Simulation summary

With PBEsol ΔSCF on r2SCAN+rVV10 geometries, we obtain for an O atom (bonded to C and Hf; one of 2 alike) of intact adsorbed Hf(OMe)4 on Mo(110)-(2×1) with 0.5 ML of O in threefold hollow sites (adsorbed at a surface density of 0.89 × 10¹⁴ per cm²) (remark: not checked against measurements; the hole is probably overscreened in this small cell) a core-level O 1s binding-energy shift (relative to O bonded to C and Hf in gaseous Hf(OMe)4, after adding the adsorbate-free surface's work function) of -0.38 eV.